DFT results

[r2SCAN] BaMg2Ir2 in I4/mmm: R at λ = 450 nm = 53 %, R at λ = 550 nm = 57 %, R at λ = 633 nm = 54 %, R at λ = 650 nm = 54 %
[r2SCAN] Sc4NCl6 in Pbam: R at λ = 450 nm = 13 %, R at λ = 550 nm = 37 %, R at λ = 633 nm = 29 %, R at λ = 650 nm = 28 %
[r2SCAN] lanthanum dialuminide (LaAl2) in P6_3/mmc: R at λ = 450 nm = 62 %, R at λ = 550 nm = 63 %, R at λ = 633 nm = 63 %, R at λ = 650 nm = 63 %
[r2SCAN] Nb2BS MAX phase: R at λ = 450 nm = 43 %, R at λ = 550 nm = 42 %, R at λ = 633 nm = 46 %, R at λ = 650 nm = 47 %
[r2SCAN+rVV10] Tl4OTe in P2_1/m: R at λ = 450 nm = 43 %, R at λ = 550 nm = 43 %, R at λ = 633 nm = 39 %, R at λ = 650 nm = 39 %
[r2SCAN] ScMgNb in P4/nmm: R at λ = 450 nm = 55 %, R at λ = 550 nm = 59 %, R at λ = 633 nm = 64 %, R at λ = 650 nm = 64 %
[r2SCAN] TiNbMn2 in Fm-3m: R at λ = 450 nm = 60 %, R at λ = 550 nm = 59 %, R at λ = 633 nm = 55 %, R at λ = 650 nm = 54 %
[r2SCAN] Ca2Ni2Ge in Fdd2: R at λ = 450 nm = 43 %, R at λ = 550 nm = 51 %, R at λ = 633 nm = 53 %, R at λ = 650 nm = 54 %